DFT results

Crystal  Space group  Case  Method  Remark  Result
Ru(EtCp)(dmpd) adsorbed on Ru(0001)  -  dmpd: 2,4-dimethylpentadienyl  rev-vdW-DF2  this method missed its lab check on binding energies; an adsorbed state has a lower form, perhaps behind a barrier  Gibbs adsorption energy within the harmonic approximation at 200 °C and 10 Pa -0.23 eV; Gibbs adsorption energy within the harmonic approximation at 300 °C and 10 Pa 0.05 eV; Gibbs adsorption energy within the harmonic approximation at 400 °C and 10 Pa 0.31 eV
gas-phase reaction Zr(MeCp)2Me(OMe) + HF → Zr(MeCp)2MeF + MeOH  -  -  transition-state theory on r²SCAN-D4//PBE0-D3(BJ)  not checked against measurements; the reactants first form a complex; the barrier from the reactants' complex may be much higher  decadic logarithm of the rate per molecule (s⁻¹) at T = 200 °C with 100 Pa of the co-reactant 5.9; decadic logarithm of the rate per molecule (s⁻¹) at T = 300 °C with 100 Pa of the co-reactant 5.2; decadic logarithm of the rate per molecule (s⁻¹) at T = 400 °C with 100 Pa of the co-reactant 4.7
amorphous Si3N4 with 4.3 NH2 and 4.3 NH per nm²  -  reaction C7H5O2* + H* → PhCOOH at a full inhibitor layer of benzoic acid (bound by PhCOOH + NH2* → C7H5O2* + NH3; 4.3 per nm²), 1.16 nm² cell  transition-state theory on r²SCAN+rVV10  this method missed its lab check on layers' densities and losses; its edge-sharing tetrahedra may be unusually reactive; one patch of a glass that a learned potential made; the saddle may be that of another motion; the slab has a lower form  Arrhenius E_a of the forward reaction at 250 °C 2.51 eV; base-10 logarithm of the forward frequency factor in s⁻¹ at 250 °C 13.8; base-10 logarithm of the forward rate constant in s⁻¹ at 250 °C -10.4
rutile TiO₂ with 1 Be substituting for Ti and 1 Be interstitial per 8 formula units  -  lowest arrangement found, stress-free, space group P1, the ideal rutile cell's axes a ≤ b, single domain at 0 K and fixed strain  DFT-PBEsol  the same calculation in r2SCAN+rVV10 missed its lab check; the rutile cell is partly reconstructed; a very soft mode makes the permittivity uncertain along one axis; the cell is polar, so this may be a frozen ferroelectric's response; undoped rutile TiO2 comes out much too soft  mean static relative permittivity 161; a-axis static dielectric constant 191; static κ along the b axis 227; static permittivity ε_c 65.3
SnPd₅Si  P4/mmm, No. 123  r2SCAN structure  DFT-PBEsol  -  ballistic conductance per unit area across the (001) plane 0.264 ×10¹⁵ S/m²; ballistic conductance per unit area across the (100) plane 0.224 ×10¹⁵ S/m²; ballistic conductance per unit area across the (110) plane 0.235 ×10¹⁵ S/m²; ballistic conductance per unit area across the (101) plane 0.234 ×10¹⁵ S/m²; ballistic conductance per unit area across the (111) plane 0.231 ×10¹⁵ S/m²
gas-phase dissociative electron attachment e⁻ + SiBr(OMe)2 → SiBr(OMe) + OCH3⁻  -  -  PBE0-D3(BJ)//ωB97X-D3(BJ)  not checked against measurements  thermodynamic energy threshold E_thr at 0 K 1.45 eV
GaInZnO₄  R3m, No. 160  yttrium on the zinc site, ordered model, charge +1, no free-carrier scattering, 1e20 defects/cm³, averaged over directions  PBEsol (partly with r²SCAN force constants) + T-matrix and Boltzmann transport  the same calculation in r2SCAN missed its lab check on dopants that give free carriers; the defect's scattering is probably a little low; the real, disordered material conducts heat much less well; probably a little high, from the phonon mesh  lattice thermal conductivity suppression (1 − κ_L/κ_L,0) at room temperature 16 %; increase in thermal resistivity at room temperature 8.4 m K/kW
splitting of chemisorbed MoOCl₄ into adsorbed MoOCl₃ and a chlorine adatom on Si-terminated Mo₅Si₃(110)  -  -  optB88-vdW//rev-vdW-DF2  this method puts whole depositions too far uphill; a bond is so stretched that an adsorbate may be little more than its pieces  reaction energy with each species adsorbed separately -1.22 eV
antifluorite Rh₂P  -  -  DFT-HSE06  not checked against measurements  ballistic conductance per unit area across the (001) plane 0.792 ×10¹⁵ S/m²; ballistic conductance per unit area across the (110) plane 0.764 ×10¹⁵ S/m²; ballistic conductance per unit area across the (111) plane 0.776 ×10¹⁵ S/m²; mean ballistic G/A, averaged over all planes 0.775 ×10¹⁵ S/m²
SiHFBr⁺ + Br + 2e⁻ channel in electron ionization of gaseous SiHFBr₂  -  -  CCSD(T)//ωB97X-D3(BJ)  not checked against measurements  thermodynamic energy threshold E_thr at 0 K 11.94 eV
diamond cubic Si  -  hydrogen interstitial, charge 0, spin 1/2, about D3d symmetry, nucleus: Si with 4 Si at 2.35 to 2.36 Å, 4.46 Å from the atom with the most spin, mean of 6 alike  DFT-HSE06  this charge is never the stable one; probably depends on the cell's size  net unpaired spin inside the atomic Voronoi polyhedron 0.003 electrons; s-projected spin magnetization within the atom's PAW sphere 0.001 electrons
gaseous (3-aminopropyl)triethoxysilane (APTES)  -  C atom (bonded to 3 H and C; one of 3 alike), isolated molecule  r²SCAN on r²SCAN+rVV10 geometries  -  Bader charge on C in the ground state 0.03 e; Q_Bader of C (final state, incl. core-hole charge) -1.10 e; initial-state C 1s CLS range over like atoms (max − min) 0.29 eV